Simulation summary

Crystal, Space group, Functional, Result
MoOAsF₉, No. 14, r²SCAN+rVV10, mean net atomic charge of Mo from Bader analysis 3.02 e; mean net atomic charge of As from Bader analysis 3.26 e; mean net atomic charge of O from Bader analysis -0.62 e; mean net atomic charge of F from Bader analysis -0.63 e
InZn₅Ti₆, No. 71, r2SCAN meta-GGA, mean net atomic charge of Ti from Bader analysis 0.98 e; mean net atomic charge of Zn from Bader analysis -0.98 e; mean net atomic charge of In from Bader analysis -0.96 e
Ga₅Ba₂Ge, No. 63, r2SCAN meta-GGA, mean net atomic charge of Ba from Bader analysis 1.22 e; mean net atomic charge of Ga from Bader analysis -0.30 e; mean net atomic charge of Ge from Bader analysis -0.96 e
AgBaLiSiS₄, No. 82, r2SCAN meta-GGA, mean net atomic charge of Li from Bader analysis 0.89 e; mean net atomic charge of Ag from Bader analysis 0.40 e; mean net atomic charge of Ba from Bader analysis 1.52 e; mean net atomic charge of Si from Bader analysis 2.71 e; mean net atomic charge of S from Bader analysis -1.38 e
Ga₄Zn₃PdLa₂, No. 115, r2SCAN meta-GGA, mean net atomic charge of La from Bader analysis 1.50 e; mean net atomic charge of Pd from Bader analysis -0.89 e; mean net atomic charge of Zn from Bader analysis -0.30 e; mean net atomic charge of Ga from Bader analysis -0.30 e
Fe₂Dy₃Si₃, No. 63, r2SCAN meta-GGA, mean net atomic charge of Dy from Bader analysis 1.45 e; mean net atomic charge of Fe from Bader analysis -0.33 e; mean net atomic charge of Si from Bader analysis -1.23 e
CeMo2SbO9, C2/c, r²SCAN+U, mean net atomic charge of Ce from Bader analysis 2.32 e; mean net atomic charge of Mo from Bader analysis 2.78 e; mean net atomic charge of Sb from Bader analysis 2.02 e; mean net atomic charge of O from Bader analysis -1.10 e
C₁₀H₈O₂, No. 4, r²SCAN+rVV10, mean net atomic charge of C from Bader analysis 0.19 e; mean net atomic charge of H from Bader analysis 0.06 e; mean net atomic charge of O from Bader analysis -1.20 e